Calculated properties

reaction Mo(CH2CHCH2)Cp(CO)2* → Mo(cyclo[CCHCHCHCH])(CH2CHCH2)(CO)2* + H* on Mo(110) precovered with 11.4 H per nm², A = 1.75 nm²; rev-vdW-DF2 (remark: this method missed its lab check on clean surfaces' barriers); transition-state level on the energy profile, with the gas-phase reactant as zero -1.60 eV; transition-state destabilisation relative to the clean surface, both energies referenced to the gas (positive = less stable) 2.62 eV
*SiH₃N(C(CH₃)(NCH₃))(CH₃) → *Me-amd + *SiH₃ over Ru(10-11), Me-amd: N,N'-dimethylacetamidinate; rev-vdW-DF2 (remark: this method missed its lab check; it probably has a faster way to split; only an estimate, as no saddle converged; a reactant or product has no intact minimum); transition-state level on the energy profile, with the gas-phase reactant as zero -0.55 eV
the reaction N2H4* → 2 NH2* on Rh(111) precovered with 6.0 Cl per nm², 1.01 nm² cell; rev-vdW-DF2 (remark: this method missed its lab check on clean surfaces' barriers; the barrier may be too low, as DFT didn't follow the whole path; any barrier to entering the layer is left out); transition-state level on the energy profile, with the gas-phase reactant as zero -0.96 eV